| Crystal | Symmetry | System | Theory | Remark | Result |
|---|---|---|---|---|---|
| Pb3O4 | Pbam | +1% biaxial strain in the (001) plane, other dimensions held | MACE-MPA-0+D3(BJ) (machine-learned potential) | - | total energy per atom referenced to zero strain 1.004 meV/atom; mean in-plane stress σ_∥ (positive = tensile) 0.901 GPa |
| Y3ZnGa2 | I4/mmm | -1.5% biaxial strain in the (001) plane | SevenNet-0 (machine-learned potential) | - | total energy per atom referenced to zero strain 2.169 meV/atom; mean in-plane stress σ_∥ (positive = tensile) -0.988 GPa |
| Hf2PtSe3Te3 | Cm | -0.8% uniaxial strain along [100] | r2SCAN+D3(BJ) | - | total energy per atom referenced to zero strain 0.179 meV/atom; uniaxial tensile stress (negative in compression) -0.243 GPa |
| VCo6Ge | P4/mmm | -1.5% biaxial strain in the (001) plane, other dimensions held | PET-OMat-S (machine-learned potential) | - | total energy per atom referenced to zero strain 5.917 meV/atom; mean in-plane stress σ_∥ (positive = tensile) -5.879 GPa |
| MgGeO3 | R3 | -3.6% biaxial strain in the (0001) plane, other dimensions held | rigid-ion Morse (force field) | - | total energy per atom referenced to zero strain 45.41 meV/atom; mean in-plane stress σ_∥ (positive = tensile) -22.71 GPa |
| YP5 | P21/m | +1% uniaxial strain along [100] | MACE-MPA-0+D3(BJ) (machine-learned potential) | - | total energy per atom referenced to zero strain 0.245 meV/atom; uniaxial tensile stress (negative in compression) 0.415 GPa |
| wurtzite InP | P63mc | -1.6% biaxial strain in the (10-10) plane | PBEsol | - | total energy per atom referenced to zero strain 5.162 meV/atom; mean in-plane stress σ_∥ (positive = tensile) -2.046 GPa |
| RhSn2 | Cmce | -1% uniaxial strain along [100] | PET-MAD-S 1.6 (machine-learned potential) | - | total energy per atom referenced to zero strain 0.818 meV/atom; uniaxial tensile stress (negative in compression) -1.308 GPa |
| Zn4Cu3 | I4/mmm | -3% uniaxial strain along [110] | PBEsol | doubtful | total energy per atom referenced to zero strain 3.582 meV/atom |
| UBi2O6 | P-3m1 | +1% biaxial strain in the (0001) plane | SevenNet-0+D3(BJ) (machine-learned potential) | - | total energy per atom referenced to zero strain 1.977 meV/atom; mean in-plane stress σ_∥ (positive = tensile) 2.249 GPa |
| InGa3P2Sb2 | Cmm2 | -3% uniaxial strain along [100] | N12 | - | total energy per atom referenced to zero strain 7.175 meV/atom; uniaxial tensile stress (negative in compression) -3.011 GPa |
| Mg2Sc6O | Fm-3m | -1.2% biaxial strain in the (001) plane | MACE-MPA-0 (machine-learned potential) | - | total energy per atom referenced to zero strain 1.221 meV/atom; mean in-plane stress σ_∥ (positive = tensile) -0.805 GPa |
| Ti6O | P-31m | -3.6% biaxial strain in the (11-20) plane | r2SCAN | doubtful | total energy per atom referenced to zero strain 33.23 meV/atom |
| VFe8 | I4/mmm | -1.5% biaxial strain in the (001) plane | MACE-MPA-0 (machine-learned potential) | - | total energy per atom referenced to zero strain 4.299 meV/atom; mean in-plane stress σ_∥ (positive = tensile) -3.762 GPa |
| Sn3Ge12Pb | P3m1 | +0.5% uniaxial strain along [11-20] | optPBE-vdW | doubtful: the cell's symmetry or starting geometry may have kept it from a lower structure | total energy per atom referenced to zero strain 0.001 meV/atom; uniaxial tensile stress (negative in compression) 0.154 GPa |
| La6TiNbBi10 | P-31m | +1% biaxial strain in the (0001) plane, other dimensions held | PET-OMAD-S (machine-learned potential) | - | total energy per atom referenced to zero strain 2.170 meV/atom; mean in-plane stress σ_∥ (positive = tensile) 1.168 GPa |
| NiGe2 | C2/m | +3% uniaxial strain along [100], other dimensions held | PET-OMat-S (machine-learned potential) | - | total energy per atom referenced to zero strain 6.325 meV/atom; uniaxial tensile stress (negative in compression) 4.116 GPa |
| Hf2Ni2AlAs | I-42d | +2% uniaxial strain along [001] | MACE-MPA-0 (machine-learned potential) | - | total energy per atom referenced to zero strain 3.335 meV/atom; uniaxial tensile stress (negative in compression) 3.131 GPa |
| In3NP2 | P3m1 | +0.8% biaxial strain in the (0001) plane | SevenNet-l3i5 (machine-learned potential) | - | total energy per atom referenced to zero strain 1.124 meV/atom; mean in-plane stress σ_∥ (positive = tensile) 1.000 GPa |
| NaSn2As2 | R-3m | -0.75% uniaxial strain along [1-100] | PET-MAD-S 1.6 (machine-learned potential) | - | total energy per atom referenced to zero strain 0.362 meV/atom; uniaxial tensile stress (negative in compression) -0.579 GPa |
| Pb4Ga4GeS12 | P-421c | +1.2% biaxial strain in the (001) plane | PET-OMAD-S (machine-learned potential) | - | total energy per atom referenced to zero strain 1.348 meV/atom; mean in-plane stress σ_∥ (positive = tensile) 0.766 GPa |
| Sc3CuSiS7 | P63 | +2.25% shear strain between [1-100] and [11-20] | MACE-MPA-0+D3(BJ) (machine-learned potential) | - | total energy per atom referenced to zero strain 1.097 meV/atom; tangential stress 0.877 GPa |
| Ti2ZrSe5Te | P3m1 | +3% biaxial strain in the (0001) plane, other dimensions held | r2SCAN+rVV10 | - | total energy per atom referenced to zero strain 16.45 meV/atom; mean in-plane stress σ_∥ (positive = tensile) 3.638 GPa |
| AgCu2O4 | Imma | -1.5% biaxial strain in the (010) plane, other dimensions held | PET-OMat-S (machine-learned potential) | - | total energy per atom referenced to zero strain 3.258 meV/atom; mean in-plane stress σ_∥ (positive = tensile) -2.669 GPa |
| In7GaP5Sb3 | R3m | +0.75% biaxial strain in the (0001) plane | HSEsol | - | total energy per atom referenced to zero strain 1.281 meV/atom; mean in-plane stress σ_∥ (positive = tensile) 0.980 GPa |
| cubic KTaO3 | - | +1.5% shear strain between [110] and [001] | vdW-DF2 | - | total energy per atom referenced to zero strain 0.906 meV/atom; tangential stress 1.436 GPa |
| Ti2TaVN2 | P4mm | -1% biaxial strain in the (100) plane | PET-OMat-S (machine-learned potential) | - | total energy per atom referenced to zero strain 2.528 meV/atom; mean in-plane stress σ_∥ (positive = tensile) -3.189 GPa |
| NaSrHfNbO6 | F-43m | +3% biaxial strain in the (001) plane, other dimensions held | PBEsol | - | total energy per atom referenced to zero strain 30.24 meV/atom; mean in-plane stress σ_∥ (positive = tensile) 11.78 GPa |
| SiGe3N4O2 | P1 | +4.5% biaxial strain in the (001) plane | HSE06 | doubtful: two programs disagree under PBEsol | total energy per atom referenced to zero strain 41.20 meV/atom |
| Th4N2Bi2SO | C222 | +1.5% biaxial strain in the (100) plane, other dimensions held | r2SCAN | - | total energy per atom referenced to zero strain 5.805 meV/atom; mean in-plane stress σ_∥ (positive = tensile) 2.735 GPa |
| Cs2H2Te | C2/c | -1% biaxial strain in the (010) plane | PBEsol | - | total energy per atom referenced to zero strain 0.320 meV/atom; mean in-plane stress σ_∥ (positive = tensile) -0.132 GPa |
| Ba3NiO4 | R-3c | -1% uniaxial strain along [0001] | rigid-ion Morse (force field) | - | total energy per atom referenced to zero strain 0.513 meV/atom; uniaxial tensile stress (negative in compression) -0.872 GPa |